{"formula": "La5InN4", "sg": "P6_3/mmc", "xc": "r2SCAN", "net spin moment [μ_B/atom]": 0.00}
{"formula": "Th2Co3Ga", "sg": "P6_3/mmc", "xc": "r2SCAN", "cell volume per atom [Å³ per atom]": 17.0}
{"formula": "SnAs2O7", "sg": "P2_1/c", "xc": "r2SCAN", "ρ [g/cc]": 4.51, "decomposition energy (negative if stable) [meV per atom]": -50, "cohesion energy [eV per atom]": 4.35}
{"formula": "GeSe2", "sg": "P-3m1", "xc": "r²SCAN+D4", "ρ [g/cc]": 5.51, "density of states at the Fermi level [per eV per atom]": 0.058, "expt.": "GeSe2 (amorphous): density 4.22 g/cm³"}